{"compound": "Ge", "space_group": "Fd3̄m", "system": "ordered alloy with S substituting for 1 of 16 Ge atoms, Ge₁₅S (R3m), uncharged cell, stretched in the [111] direction with all other strains free to relax", "method": "r²SCAN", "stored elastic energy at 15% elongation [meV atom⁻¹]": 120.5, "stored elastic energy at 17.5% elongation [meV atom⁻¹]": 156.0, "stored elastic energy at 20% elongation [meV atom⁻¹]": 191.9, "stored elastic energy at 22.5% elongation [meV atom⁻¹]": 226.3}
{"compound": "wurtzite ZnO", "space_group": "P6₃mc", "system": "Ag_Zn–Al_Zn center, charge +1, spin 1/2, about C1 symmetry, nucleus: O with 3 Zn at 1.97 to 1.99 Å and 1 Ag at 2.12 Å, 2.12 Å from the atom with the most spin", "method": "r2SCAN on HSE06 geometries", "nuclear quadrupole coupling constant of ¹⁷O [MHz]": -3.65, "N↑ − N↓ in the atom's Voronoi cell [electrons]": 0.228}
{"compound": "bare Ru(0001) slab", "system": "N atom (bonded to 2 C and Si; one of 2 alike) of intact adsorbed SiH2(NEt2)2, adsorbed at an areal density of 0.63/nm²", "method": "r2SCAN ΔSCF on r2SCAN+rVV10 geometries", "remark": "not checked against measurements; at best metastable, as a reacted form is lower", "core-level N 1s binding-energy shift (relative to N bonded to 2 C and Si in gaseous SiH2(NEt2)2, after adding the adsorbate-free surface's work function) [eV]": -0.15, "initial-state part of the N 1s shift (relative to N bonded to 2 C and Si in gaseous SiH2(NEt2)2, after adding the adsorbate-free surface's work function) [eV]": 1.68, "final-state (screening) part of the N 1s shift (relative to N bonded to 2 C and Si in gaseous SiH2(NEt2)2, after adding the adsorbate-free surface's work function) [eV]": -1.83}
{"compound": "the reaction Ru(C6H6)(chd)* → Ru(cyclo[CH2CHCHCHCHCH])(C6H6)* + H* on Al/Ru-terminated RuAl(110)", "system": "chd: 1,3-cyclohexadiene", "method": "harmonic transition-state theory on rev-vdW-DF2", "remark": "this method missed its lab check on barriers; the barrier may be too low, as DFT didn't follow the whole path", "200 °C forward rate constant, log10(k/s⁻¹)": 7.5, "300 °C forward rate constant, log10(k/s⁻¹)": 8.4, "400 °C forward rate constant, log10(k/s⁻¹)": 9.0, "reactive sticking coefficient at 300 °C (log10)": -0.1}
{"compound": "elementary step SiI₃OCH₃(ad) → CH₃O(ad) + SiI₃(ad) on HfSi(210) terminated by Si atoms (axis order b < c < a)", "method": "optB88-vdW//rev-vdW-DF2", "remark": "the same calculation in rev-vdW-DF2 missed its lab check; an adsorbate has partly split; the path may rise further; it probably has a faster way to split; only an estimate, as no saddle converged", "activation energy (E_a) relative to the adsorbed reactant state [eV]": 0.23}
{"compound": "ZB Al₀.₆₇Sc₀.₃₃N containing 2.08% zinc and 2.08% silicon (cation basis)", "system": "0 GPa, Al₃₀Sc₁₆SiZnN₄₈ quasirandom supercell, single configuration", "method": "r2SCAN+rVV10", "Al effective coordination number": 4.0, "mean bond length at Al sites [Å]": 1.909, "Sc effective coordination number": 4.0, "mean bond length at Sc sites [Å]": 2.072, "Zn effective coordination number": 4.0, "mean bond length at Zn sites [Å]": 2.046}
{"compound": "clean TiO₂ anatase (101)", "system": "ordered monolayer of the carboxylic acid C7H5F9O2 (R-COOH → RCOO* + H*, R = 1H,1H,2H,2H-perfluorohexyl, H* on a surface anion)", "method": "r2SCAN+rVV10 on rev-vdW-DF2 geometries", "remark": "this kind of calculation missed its lab check", "optimal packing density among 2.07, 2.58 and 3.45 (lowest energy per molecule) [molecules/nm²]": 2.58}
{"compound": "the reaction H2O2* → 2 OH* on Ir(111) precovered with 1.9 hfac per nm²", "system": "1.61 nm² cell, hfac: hexafluoroacetylacetonate", "method": "rev-vdW-DF2", "remark": "this method missed its lab check on clean surfaces' barriers; the layer rearranges into a higher form than its reference, and a lower one may exist; the saddle has no imaginary mode on a rigid slab; the saddle is mainly another motion than the bond's breaking", "reverse reaction barrier with respect to separately adsorbed products [eV]": 2.31}
{"compound": "polar orthorhombic (Pca21) HfO2 with Sc on 6.25% of the cation sites and H on 3.12% of the anion sites", "system": "stress-free, one quasi-random Hf30Sc2O62H2 cell, uniform polarization reversal with the polar and spacer layers swapping roles", "method": "LDA", "remark": "the same calculation in r2SCAN+rVV10 missed its lab check; another path to the same state is lower; real films switch at far lower fields", "intrinsic E_c from the steepest slope of the path (forward) [MV/cm]": 23.6, "intrinsic coercive field from the maximum slope of the switching path, backward [MV/cm]": 20.7}
{"compound": "hydroxylated (101) face of α-cristobalite SiO₂ with 4.9 OH nm⁻² present as single silanols", "system": "band of the bend of CH bonded to two C and Ru (mixed with the C-C stretch of CH bonded to two C and Ru; the highest in wavenumber of 5 such; 2 modes per cell) at the reacting site before the step O-Ru(C5H5)* + HCOOH → O-Ru(O2CH)* + CpH (earlier: RuCp2 binds at O-H and loses Cp as CpH), simulation cell of 1.6 nm²", "method": "rev-vdW-DF2", "remark": "not checked against measurements", "infrared intensity I_⊥ (per cell, field perpendicular to the surface plane) [km/mol]": 0.6}
{"compound": "Mo₃Si", "space_group": "Pm3̄n", "system": "vacancy-assisted In migration, Mo sublattice, paired with V_Mo, rich limits at the elemental references or the onset of spontaneous vacancy formation, other compounds not considered", "method": "RPBE on r2SCAN geometries", "remark": "the same calculation in r2SCAN missed its lab check; an upper bound; diffusion in real samples may be far faster", "E_a for diffusion, equilibrium c_v, Mo-rich [eV]": 3.67, "E_a for diffusion, equilibrium c_v, Si-rich [eV]": 3.26}
{"compound": "gas-phase dissociative electron attachment e⁻ + Fe(CO)4(NMe3) → Fe(CO)3(NMe3)⁻ + CO", "method": "r2SCAN-D4//ωB97X-D3(BJ)", "remark": "not checked against measurements; the double hybrid and the other functionals disagree", "thermodynamic threshold energy at 0 K [eV]": 0.36}
{"compound": "Si–Ge bond oxidation by aqueous H₂O₂/NH₃ in the Si(GeH₃)₃-GeH₃ cluster model of SiGe", "system": "+3 explicit H2O, [preassociated etchant] = 1 M, stepwise oxidation", "method": "ωB97M-V/SMD//B3LYP-D4", "remark": "this method missed its lab check; the change with temperature is unreliable; ωB97M-V's barriers for Ge and SiGe are far above those from measured etch rates", "effective activation Gibbs energy at 80 °C (maximum rise above the lowest preceding minimum, reactants included) [kJ mol⁻¹]": 109.5, "log10(k_Eyring/s⁻¹) per bond at 80 °C with 1 mol/L pre-associated etchant": -3.3}
{"compound": "CaF₂", "space_group": "Fm3̄m", "system": "O_F–Fᵢ center, -1 charge state, C_3v configuration", "method": "HSE06 at r2SCAN's lattice", "O–F bond length at the defect [Å]": 2.162}
{"compound": "bare (110)-oriented In₀.₅Ga₀.₅As substrate", "system": "etch step *AsH2 + *AsH → *As + AsH3(g) (AsH3 forming from AsH2 and a neighbouring AsH; once the site has reacted with 3 HBr), in-plane cell area of 1.46 nm²", "method": "rev-vdW-DF2//r2SCAN+rVV10", "remark": "not checked against measurements; a higher saddle may lie on the way; the alloy is an ordered stand-in; the initial surface may have a lower form", "activation energy E_a [eV]": 1.63}
{"compound": "amorphous In-Ga-Zn oxide (In:Ga:Zn = 2:3:1)", "system": "Zn atom (bonded to 4 O; to 5 O without the defect; 3.85 Å from the defect) at an O vacancy (charge +2; the missing O was bonded to 1 In and 2 Ga; nearest metals Ga at 2.2 Å, In at 2.2 Å, Ga at 2.8 Å, Zn at 3.0 Å and In at 3.1 Å)", "method": "r²SCAN", "remark": "such values missed their lab check; a learned potential made the glass", "⁶⁷Zn quadrupolar coupling constant C_Q [MHz]": 26.7, "quadrupolar asymmetry parameter η_Q": 0.63}
{"compound": "aqueous cleavage of the In-O bond of In(OH)2(H2O)-OZn(OH)(H2O)2 (a cluster model of an oxide of In, Ga, Zn or Sn, such as IGZO or ITO) by H2O2 (keeping its O-O bond)", "system": "3 added explicit waters, c(etchant) = 1 mol/L, via initial addition of the new group to the metal", "method": "ωB97M-V/C-PCM//B3LYP-D4", "remark": "this method missed its lab check; the change with temperature is unreliable; the metal has fewer neighbors than in many solids, so may react far more easily than its film; the metal may hold too few waters; ωB97M-V's barriers on metals are below measured ones; forms with a further bridge, which can be much lower, were left out", "log10 of the pseudo-first-order Eyring rate constant per bond in s⁻¹ at 80 °C and 1 mol/L etchant": 8.7}
{"compound": "V₂N", "space_group": "P3̄1m", "system": "Ir dissolved, Δμ_i ≤ 0 and vacancy E_f ≥ 0 as the only bounds on the rich limits, no limits from other compounds", "method": "PBEsol on r2SCAN geometries", "remark": "not checked against measurements", "Q_int (equilibrium, V-rich, from the most stable site) [eV]": 4.64, "Q_int (equilibrium, N-rich, from the most stable site) [eV]": 6.32}
{"compound": "monoclinic HfO₂", "space_group": "P2₁/c", "system": "Sc_Hf, charge +1, spin 1, about C1 symmetry, nucleus: Hf with 7 O at 2.04 to 2.24 Å, 2.16 Å from the atom with the most spin", "method": "HSE06", "remark": "a lower, rearranged state exists", "N↑ − N↓ in the atom's Voronoi cell [electrons]": -0.011, "p-projected spin magnetization within the atom's PAW sphere [electrons]": -0.001, "integrated d spin density inside the atomic PAW sphere [electrons]": -0.011}
{"compound": "pristine m-ZrO₂(001)", "system": "ordered monolayer of the phosphonic acid C10H6F17O3P (R-PO(OH)2 → RPO3H* + H*, R = 1H,1H,2H,2H-perfluorodecyl, H* on a surface anion), molecular coverage 1.86 nm⁻², 1 per periodic cell", "method": "rev-vdW-DF2", "remark": "not checked against measurements; the surface may rebuild to a lower form; protons moved, so the layer isn't quite the equation's product; includes a rearrangement of the surface; the reference surface relaxed to a lower form", "reaction energy per molecule relative to the uncoated surface and gas-phase molecules (negative = favorable) [eV]": -4.60, "area-normalised energy of reaction between the uncoated substrate and the vapour (negative when exothermic) [eV/nm²]": -8.6}
{"compound": "IrSi", "space_group": "Pnma", "system": "He migration by the interstitial mechanism, on the way He takes a site of Si and pushes that atom out, in the fastest direction, along [010], under 1 bar of He, as if the solution stayed dilute and no compound formed", "method": "r2SCAN+rVV10 + harmonic transition-state theory on rescaled r2SCAN geometries and vibrations", "remark": "not checked against measurements; the barrier within one plane is at rougher settings; one hop wasn't confirmed by a DFT saddle, so a barrier may be higher", "log10 permeability in atoms/(m·s) at 100 °C": -45.7, "log10 permeability in atoms/(m·s) at 400 °C": -18.1, "log10 permeability in atoms/(m·s) at 800 °C": -5.3}
{"compound": "amorphous 1:1:4 indium-gallium-zinc oxide", "system": "Zn atom (bonded to 4 O at 1.96 to 2.10 Å), quenched sample no. 6, free of defects", "method": "HSE06 on r2SCAN geometries", "remark": "such values missed their lab check; a learned potential made the glass", "⁶⁷Zn quadrupolar coupling constant C_Q [MHz]": 17.9}
{"compound": "reaction Zr(MeCp)2* → Zr(cyclo[C(CH2)CHCHCHCH])(MeCp)* + H* on Si-terminated ZrSi2(021) (axes c < a < b)", "method": "harmonic transition-state theory on RPBE//rev-vdW-DF2", "200 °C forward rate constant, log10(k/s⁻¹)": -2.3, "300 °C forward rate constant, log10(k/s⁻¹)": 0.1, "400 °C forward rate constant, log10(k/s⁻¹)": 1.9, "log10 of the reverse rate constant in s⁻¹ at 300 °C, per site at unit coverages": -0.5}
{"compound": "Σ75 (7-51)[11-2] symmetric tilt grain boundary in rock-salt HfN", "method": "PBEsol with spin–orbit coupling + Landauer transport", "remark": "the same calculation in r2SCAN missed its lab check on pure metals' clean boundaries", "specific resistance [fΩ m²]": 1.23, "R̄ [%]": 58.0, "Landauer conductance divided by cross-sectional area [×10¹⁵ S/m²]": 0.4728}
{"compound": "a-InGaZnO₄ at a low density of 5.53 g/cm³", "system": "O atom (bonded to 2 In and 1 Ga; 2.59 Å from the defect) at interstitial H (charge +1; as a hydroxyl; nearest metals In at 2.5 Å, In at 2.6 Å, Ga at 2.9 Å, In at 3.2 Å and In at 3.5 Å)", "method": "r²SCAN", "remark": "not checked against measurements; a learned potential made the glass; without the cell's charged background, about 0.2 eV higher per unit of positive charge; with the core hole its sign may differ", "O 1s XPS binding energy shift (initial-state approximation) referenced to the mean of all O sites in the defect-free film [eV]": -0.15, "initial-state ΔBE(O 1s) vs. the same atom without the defect [eV]": 0.12}
{"compound": "Hf on Si's site near the interface of pseudomorphic Si0.75Ge0.25 on Si(001)", "system": "2.0 Å into the Si from interface 1, at a site bonded to 4 Si, Fermi level at the VBM of Si0.75Ge0.25, against hcp Hf and Si", "method": "HSE06", "remark": "one site in one model; a hybrid's energy for a metal is a doubtful reference; not checked against measurements", "formation energy of the defect with charge q = 0 [eV]": 2.50}
{"compound": "gaseous BFBr", "system": "name: bromofluoroboron", "method": "binary-encounter-Bethe (BEB) theory on G0W0 levels//ωB97X-D3(BJ)", "remark": "not checked against measurements", "electron collisional ionisation rate coefficient in a Maxwellian plasma with kT_e = 2 eV [m³/s]": 1.7e-16, "electron collisional ionisation rate coefficient in a Maxwellian plasma with kT_e = 3 eV [m³/s]": 1.4e-15, "electron collisional ionisation rate coefficient in a Maxwellian plasma with kT_e = 5 eV [m³/s]": 9.3e-15, "electron collisional ionisation rate coefficient in a Maxwellian plasma with kT_e = 10 eV [m³/s]": 4.8e-14}
{"compound": "reactant complex (RC) of the protolysis HfCl₄(g) + PH₃(g) → Hf(PH₂)Cl₃(g) + HCl(g)", "system": "singlet state", "method": "PBE0-D3(BJ)//ωB97X-D3(BJ)", "remark": "not checked against measurements", "H_rel (298 K, separated reactants as zero) [kJ mol⁻¹]": -45.6}
{"compound": "hydroxyl-terminated α-Al₂O₃(0001) (15.3 μ-OH/nm²)", "system": "gain peak (mostly the C-C stretch of CH2 bonded to C and Ru) in the infrared difference spectrum (after less before, reacting groups only, field normal to the surface, 20 cm-1 line width) of the step Ru(dmbd)(CO)3 → Ru(dmbd)(CO)2* + CO (dmbd = 2,3-dimethylbutadiene), simulation cell of 1.4 nm²", "method": "r2SCAN+rVV10", "remark": "not checked against measurements; the product may have lower forms", "IR intensity gain per cell, expressed as a single line of equal peak height [km/mol]": 4.3}
{"compound": "fivefold site on the (100) surface of ScF₃", "system": "reaction Sc* + 3 F* + PEt3(g) → Sc vacancy + ScF3(PEt3)(g) at a top Sc atom (originally bonded to 5 F), cell area 1.62 nm²", "method": "RPBE//r2SCAN+rVV10", "remark": "not checked against measurements; includes a rearrangement of the surface; the vacancy's form may be peculiar to r2SCAN+rVV10", "overall reaction energy, normalised to the number of atoms removed [eV]": 3.52}
{"compound": "NiHCl + SiH₄ → NiH₂ + SiH₃Cl (gas-phase ligand exchange)", "method": "ωB97M-V//ωB97X-D3(BJ)", "Eckart-barrier tunneling enhancement factor at the highest saddle point at 100 °C": 1, "Eckart-barrier tunneling enhancement factor at the highest saddle point at 200 °C": 1, "Eckart-barrier tunneling enhancement factor at the highest saddle point at 300 °C": 1, "Eckart-barrier tunneling enhancement factor at the highest saddle point at 400 °C": 1}
{"compound": "Ag at the Σ13 (510)[001] symmetric tilt grain boundary in bcc Mo", "system": "substituting for Mo, 3.95 solute atoms per nm²", "method": "PBEsol + Landauer transport", "remark": "the same calculation in r2SCAN missed its lab check on pure metals' clean boundaries; may not be converged", "excess specific resistance relative to the clean boundary [fΩ m²]": 0.436, "specific resistance [fΩ m²]": 0.996, "R̄ [%]": 55.9, "Landauer conductance divided by cross-sectional area [×10¹⁵ S/m²]": 0.5612}